DFT results

With LC-ωPBE-D3(BJ)/SMD//B3LYP-D4, we obtain for hydrolytic cleavage of the silicon–oxygen bond of the SiO2 model compound Si(OSiH3)(OH)F-OSiH3 by H3O⁺ in aqueous acid (plus 3 explicit H2O, etchant conc. 1 M, proceeding associatively) (remark: this method missed its lab check; probably too high, as the hydronium must stay beside the bond) a relative free energy of the product complex (PC) at 25 °C, with the sum of the isolated reactants set to zero of 51.8 kJ/mol.